formula & space group & theory & result \\
\hline
bismuth tellurochloride (BiTeCl) & P63mc & r²SCAN with spin-orbit coupling & VBM spin splitting (r2SCAN) 164 meV; α_R (VBM, r2SCAN) 1.96 eV Å; uniaxial share of the spin texture around the valence band maximum, calculated with r2SCAN 50 %; spin splitting at the bottom of the conduction band with the r2SCAN meta-GGA 99 meV; r2SCAN Rashba coefficient α_R at the CBM 1.74 eV Å \\
phosphorus triiodide (PI3) & P213 & r²SCAN with spin-orbit coupling & VBM spin splitting (r2SCAN) 153 meV; conduction-band split-off energy (r2SCAN) 0.043 eV; spin splitting at the bottom of the conduction band with the r2SCAN meta-GGA 1 meV; r2SCAN Rashba coefficient α_R at the CBM 0.04 eV Å; valley splitting energy at the top of the valence band with the r2SCAN meta-GGA 153 meV \\
Cl6 Cs2 Po1 & Fm-3m & r²SCAN with spin-orbit coupling & VBM spin splitting (r2SCAN) 0.000 meV; α_R (VBM, r2SCAN) 0.00 eV Å; spin splitting at the bottom of the conduction band with the r2SCAN meta-GGA 0.000 meV; r2SCAN Rashba coefficient α_R at the CBM 0.00 eV Å; valley splitting energy at the top of the valence band with the r2SCAN meta-GGA 0.000 meV \\
Al1 F4 In1 & P4/mbm & r²SCAN with spin-orbit coupling & VBM spin splitting (r2SCAN) 0.000 meV; α_R (VBM, r2SCAN) 0.00 eV Å; spin splitting at the bottom of the conduction band with the r2SCAN meta-GGA 0.000 meV; r2SCAN Rashba coefficient α_R at the CBM 0.00 eV Å; valley splitting energy at the top of the valence band with the r2SCAN meta-GGA 0.000 meV \\
LiAcTeF2 & R-3m & r²SCAN with spin-orbit coupling & VBM spin splitting (r2SCAN) 0.000 meV; α_R (VBM, r2SCAN) 0.00 eV Å; spin splitting at the bottom of the conduction band with the r2SCAN meta-GGA 0.000 meV; r2SCAN Rashba coefficient α_R at the CBM 0.00 eV Å; valley splitting energy at the top of the valence band with the r2SCAN meta-GGA 0.000 meV \\
Br3 Rb1 Tl1 & C2/m & r²SCAN with spin-orbit coupling & VBM spin splitting (r2SCAN) 0.000 meV; α_R (VBM, r2SCAN) 0.00 eV Å; spin splitting at the bottom of the conduction band with the r2SCAN meta-GGA 0.000 meV; r2SCAN Rashba coefficient α_R at the CBM 0.00 eV Å; valley splitting energy at the top of the valence band with the r2SCAN meta-GGA 0.000 meV \\
Lu1 P1 S1 Zn1 & P63mc & r²SCAN with spin-orbit coupling & VBM spin splitting (r2SCAN) 0.000 meV; α_R (VBM, r2SCAN) 0.00 eV Å; spin splitting at the bottom of the conduction band with the r2SCAN meta-GGA 11 meV; r2SCAN Rashba coefficient α_R at the CBM 0.11 eV Å; fraction of the CBM spin texture along a single axis (r2SCAN) 100 % \\
Cs2ZnSn & Cmcm & r²SCAN with spin-orbit coupling & VBM spin splitting (r2SCAN) 0.000 meV; α_R (VBM, r2SCAN) 0.00 eV Å; spin splitting at the bottom of the conduction band with the r2SCAN meta-GGA 0.000 meV; r2SCAN Rashba coefficient α_R at the CBM 0.00 eV Å; valley splitting energy at the top of the valence band with the r2SCAN meta-GGA 0.000 meV \\
Rb2AuAs & Cmcm & r²SCAN with spin-orbit coupling & VBM spin splitting (r2SCAN) 0.000 meV; α_R (VBM, r2SCAN) 0.00 eV Å; spin splitting at the bottom of the conduction band with the r2SCAN meta-GGA 0.000 meV; r2SCAN Rashba coefficient α_R at the CBM 0.00 eV Å; valley splitting energy at the top of the valence band with the r2SCAN meta-GGA 0.000 meV \\
F6 Pb2 Zn1 & Fmm2 & r²SCAN with spin-orbit coupling & VBM spin splitting (r2SCAN) 0.000 meV; α_R (VBM, r2SCAN) 0.03 eV Å; spin splitting at the bottom of the conduction band with the r2SCAN meta-GGA 192 meV; valley splitting energy at the top of the valence band with the r2SCAN meta-GGA 0.000 meV \\
Al1 Br2 S1 Tl1 & P212121 & r²SCAN with spin-orbit coupling & VBM spin splitting (r2SCAN) 5 meV; spin splitting at the bottom of the conduction band with the r2SCAN meta-GGA 9 meV; r2SCAN Rashba coefficient α_R at the CBM 0.08 eV Å; fraction of the CBM spin texture along a single axis (r2SCAN) 72 %; valley splitting energy at the top of the valence band with the r2SCAN meta-GGA 0.000 meV \\
scheelite-type sodium bismuth tungstate & I-4 & r²SCAN with spin-orbit coupling & VBM spin splitting (r2SCAN) 53 meV; spin splitting at the bottom of the conduction band with the r2SCAN meta-GGA 249 meV; valley splitting energy at the top of the valence band with the r2SCAN meta-GGA 53 meV \\
As1 In2 Sb1 & I-42d & r²SCAN with spin-orbit coupling & VBM spin splitting (r2SCAN) 0.000 meV; α_R (VBM, r2SCAN) 0.06 eV Å; uniaxial share of the spin texture around the valence band maximum, calculated with r2SCAN 50 %; overall weight of one spin axis in the VB-edge spin texture with the r2SCAN meta-GGA 50 %; spin splitting at the bottom of the conduction band with the r2SCAN meta-GGA 0.000 meV \\
Bi2 K1 O4 Rb1 & C2 & r²SCAN with spin-orbit coupling & VBM spin splitting (r2SCAN) 0.000 meV; α_R (VBM, r2SCAN) 0.03 eV Å; spin splitting at the bottom of the conduction band with the r2SCAN meta-GGA 8 meV; r2SCAN Rashba coefficient α_R at the CBM 0.12 eV Å; fraction of the CBM spin texture along a single axis (r2SCAN) 86 % \\
Cl6 Cu2 Li1 Rh1 & C2 & r²SCAN with spin-orbit coupling & VBM spin splitting (r2SCAN) 27 meV; α_R (VBM, r2SCAN) 0.12 eV Å; uniaxial share of the spin texture around the valence band maximum, calculated with r2SCAN 57 %; overall weight of one spin axis in the VB-edge spin texture with the r2SCAN meta-GGA 55 %; spin splitting at the bottom of the conduction band with the r2SCAN meta-GGA 8 meV \\
Cs3 Po1 S1 Tl1 & P-1 & r²SCAN with spin-orbit coupling & VBM spin splitting (r2SCAN) 0.000 meV; α_R (VBM, r2SCAN) 0.00 eV Å; spin splitting at the bottom of the conduction band with the r2SCAN meta-GGA 0.000 meV; r2SCAN Rashba coefficient α_R at the CBM 0.00 eV Å; valley splitting energy at the top of the valence band with the r2SCAN meta-GGA 0.000 meV \\
Zr3Te2S2Cl4 & P2 & r²SCAN with spin-orbit coupling & VBM spin splitting (r2SCAN) 19 meV; α_R (VBM, r2SCAN) 0.14 eV Å; uniaxial share of the spin texture around the valence band maximum, calculated with r2SCAN 100 %; overall weight of one spin axis in the VB-edge spin texture with the r2SCAN meta-GGA 100 %; spin splitting at the bottom of the conduction band with the r2SCAN meta-GGA 7 meV \\
K2 O4 Tl1 V1 & I-42m & r²SCAN with spin-orbit coupling & VBM spin splitting (r2SCAN) 0.000 meV; α_R (VBM, r2SCAN) 0.02 eV Å; spin splitting at the bottom of the conduction band with the r2SCAN meta-GGA 137 meV; valley splitting energy at the top of the valence band with the r2SCAN meta-GGA 0.000 meV \\
Sr3BiN & Pm-3m & r²SCAN with spin-orbit coupling & VBM spin splitting (r2SCAN) 0.000 meV; α_R (VBM, r2SCAN) 0.00 eV Å; spin splitting at the bottom of the conduction band with the r2SCAN meta-GGA 0.000 meV; r2SCAN Rashba coefficient α_R at the CBM 0.00 eV Å; valley splitting energy at the top of the valence band with the r2SCAN meta-GGA 0.000 meV \\
cubic potassium hexabromoplatinate(IV) & - & r²SCAN with spin-orbit coupling & VBM spin splitting (r2SCAN) 0.000 meV; α_R (VBM, r2SCAN) 0.00 eV Å; spin splitting at the bottom of the conduction band with the r2SCAN meta-GGA 0.000 meV; r2SCAN Rashba coefficient α_R at the CBM 0.00 eV Å; valley splitting energy at the top of the valence band with the r2SCAN meta-GGA 0.000 meV \\
RbSnBi & P63mc & r²SCAN with spin-orbit coupling & VBM spin splitting (r2SCAN) 178 meV; spin splitting at the bottom of the conduction band with the r2SCAN meta-GGA 29 meV; r2SCAN Rashba coefficient α_R at the CBM 0.16 eV Å; fraction of the CBM spin texture along a single axis (r2SCAN) 50 %; overall single-axis fraction of the CBM spin texture (r2SCAN) 50 % \\
TlCuS & P4/nmm & r²SCAN with spin-orbit coupling & VBM spin splitting (r2SCAN) 0.000 meV; α_R (VBM, r2SCAN) 0.00 eV Å; spin splitting at the bottom of the conduction band with the r2SCAN meta-GGA 0.000 meV; r2SCAN Rashba coefficient α_R at the CBM 0.00 eV Å; valley splitting energy at the top of the valence band with the r2SCAN meta-GGA 0.000 meV \\
Ba2 Bi1 I3 Rb2 & R-3m & r²SCAN with spin-orbit coupling & VBM spin splitting (r2SCAN) 0.000 meV; α_R (VBM, r2SCAN) 0.00 eV Å; spin splitting at the bottom of the conduction band with the r2SCAN meta-GGA 0.000 meV; r2SCAN Rashba coefficient α_R at the CBM 0.00 eV Å; valley splitting energy at the top of the valence band with the r2SCAN meta-GGA 0.000 meV \\
Ca1 P2 Se6 Sr1 & Pc & r²SCAN with spin-orbit coupling & VBM spin splitting (r2SCAN) 1 meV; α_R (VBM, r2SCAN) 0.04 eV Å; spin splitting at the bottom of the conduction band with the r2SCAN meta-GGA 0.000 meV; r2SCAN Rashba coefficient α_R at the CBM 0.01 eV Å; valley splitting energy at the top of the valence band with the r2SCAN meta-GGA 0.000 meV \\